Calculated properties

aminated monoclinic HfO2(001), with 3.8 bridging NH2 and 3.8 bridging OH per nm², reaction N-H* + SiH3(NiPr2) → N-SiH3* + HNiPr2 (first ligand exchange), 1.06 nm² supercell
functional: transition-state theory on rev-vdW-DF2//r2SCAN+rVV10
remark: r2SCAN+rVV10 missed its lab check on barriers; the products lie above the transition state
log10 of the rate constant (s⁻¹) for reaction from the adsorbed state at 100 °C: -0.5
log10 of the rate constant (s⁻¹) for reaction from the adsorbed state at 200 °C: 2.1
log10 of the rate constant (s⁻¹) for reaction from the adsorbed state at 300 °C: 3.8
log10 of the rate constant (s⁻¹) for reaction from the adsorbed state at 400 °C: 5.0